DFT-HSE06 gives substitutional N at the O site in low-density amorphous InGaZnO4 (ρ = 4.75 g/cm³) (O site originally coordinated by Ga (1.84 Å) and two In (2.04 and 2.11 Å)) (remark: a learned potential made the glass; not checked against measurements, and a related check on crystals missed; the RPA puts such levels lower in energy; one site in one model) a (1-/1+) transition level below the conduction band of 1.14 eV. DFT-r2SCAN gives V_O in a-In-Ga-Zn-O (In:Ga:Zn = 1:1:4) (S6 (156-atom structural model)) (remark: a learned potential made the glass; not checked against measurements; the RPA puts such levels lower in energy) a (+2/0) charge transition level below the conduction band minimum, between the most stable site of each charge state of -0.47 eV. DFT-r2SCAN predicts that N_O in amorphous In-Ga-Zn-O (In:Ga:Zn = 3:1:1) (O site originally coordinated by Ga (1.83 Å) and two In (2.07 and 2.20 Å)) (remark: a learned potential made the glass; not checked against measurements, and a related check on crystals missed; a single hole may be bound too weakly; one site in one model) has a (0/1+) donor level below the conduction band of 0.52 eV and a (0/1+) donor level above the valence band of 0.62 eV. DD-PBE0 gives O at an interstitial site in amorphous In-Ga-Zn oxide (In:Ga:Zn = 1:3:2 at. ratio) (site with a peroxo group for q = 0, binding Ga (1.92 Å) and Zn (2.12 Å) through one O, Ga (1.89 Å) and Zn (2.00 Å) through the other) (remark: a learned potential made the glass; not checked against measurements, and a related check on crystals missed; one site in one model) a (2-/0) transition level below the conduction band of 1.57 eV and a (2-/0) transition level above the valence band of 2.39 eV. DD-PBE0 gives H at an interstitial site in amorphous In-Ga-Zn oxide (In:Ga:Zn = 2:3:1 at. ratio) (S2 (174-atom structural model)) (remark: a learned potential made the glass; not checked against measurements) a charge transition level ε(+1/-1) below the CBM using the lowest-energy site of each charge state (-1 state restricted to the hydride) of -0.43 eV and a (+1/-1) charge transition level below the conduction band minimum, between the most stable site of each charge state of -0.22 eV. DFT-HSE06 gives F_O in amorphous In-Ga-Zn-O (In:Ga:Zn = 2:1:3) (site: O, original neighbors: In 2.05 Å, Zn 2.16 Å, In 2.28 Å, In 2.29 Å) (remark: a learned potential made the glass; not checked against measurements; one site in one model; the ion has left its site, so it's more like an interstitial near a neutral vacancy; in a larger cell the conduction band may take its electrons) a (1-/1+) transition level below the conduction band of -1.32 eV. DFT-r2SCAN predicts that Cl on O's site in amorphous In-Zn oxide (In:Zn = 2:1) (at an O site originally bonded to In at 2.07 Å, In at 2.15 Å, In at 2.23 Å, In at 2.52 Å) (remark: a learned potential made the glass; not checked against measurements; one site in one model; in a larger cell the conduction band may take its electrons; the ion has left its site, so it's more like an interstitial near a neutral vacancy; includes a lasting rearrangement of the glass) has a (1-/1+) transition level below the conduction band of -1.12 eV. HISS gives N on O's site in amorphous Ga2O3 (at an O site originally bonded to Ga at 1.81 Å, Ga at 1.87 Å, Ga at 1.92 Å) (remark: a learned potential made the glass; not checked against measurements, and a related check on crystals missed; one site in one model) a (1-/1+) transition level below the conduction band of 2.16 eV and a (1-/1+) transition level above the valence band of 2.48 eV. DD-PBE0 predicts that self-trapped holes (a peroxide at charge +2) in amorphous In-Ga oxide (In:Ga = 2:1) (on atoms within a few Å of an O site at the top of the valence band, originally bonded to In at 2.02 Å, In at 2.07 Å, In at 2.14 Å) (remark: a learned potential made the glass; not checked against measurements, and a related check on crystals missed; one site in one model) has a (0/2+) transition level below the conduction band of 1.75 eV and a (0/2+) transition level above the valence band of 1.56 eV.